Formula & Space group & Case & Functional & Remark & Result \\
\hline
ordered Hf$_{0.5}$Zr$_{0.5}$O$_{2}$ & Pc & complex formed by a Ti-for-Hf substitution and a Sr-for-Hf substitution, polar orthorhombic phase, Hf and Zr in alternate (001) planes, charge -2, atom: O with 1 Ti at 1.79 Å, 1 Zr at 2.20 Å and 1 Sr at 2.45 Å, 1.8 Å from the defect & HSE06 ΔSCF on r²SCAN geometries & such values missed their lab check & O 1s binding energy shift with respect to the corresponding site in the pristine bulk -0.38 eV; O 1s XPS chemical shift vs. the mean of all oxygen sites in the defect-free crystal -0.62 eV \\
4H-silicon carbide & P6$_{3}$mc & complex formed by a P-for-Si substitution and a B-for-C substitution, 4H polytype, charge +1, spin 1/2, on the quasi-cubic site of C and the quasi-cubic site of Si, about C1 symmetry, nucleus: Si with 3 C at 1.88 to 1.90 Å and 1 B at 1.95 Å, 1.95 Å from the atom with the most spin & hybrid DFT (HSE06) & the isotropic part lacks core polarization & ²⁹Si isotropic hyperfine coupling constant 19.4 MHz; ²⁹Si dipolar hyperfine coupling T (A∥ = a$_{iso}$ + 2T) 0.38 MHz \\
C on O's site with added H near the interface of amorphous Al2O3 on β-Ga2O3(-201) & - & 0.8 Å into β-Ga$_{2}$O$_{3}$ from interface 1 & hybrid DFT (HSE06) & one site in one model; the passivant doesn't stay bonded at the defect; the defect moves or rebonds away from this site; this method missed its lab check & isotropic Ga-69 hyperfine coupling constant of the atom with the largest spin density, charge state +6 1763.6 MHz \\
bare Si0.5Ge0.5(100), with buckled dimers (p(2×2)) & - & Cl atom (bonded to Si of the surface; one of 2 alike) of reacted Cl2 (split into 2 × Cl (on Si)), coverage 0.82 per nm² & r²SCAN+rVV10 & one random arrangement of the alloy; other products may be lower & adsorbate–substrate bond distance d(Cl–Si) 2.09 Å; z − z(top heavy atom of the adsorbate-free surface) 1.4 Å \\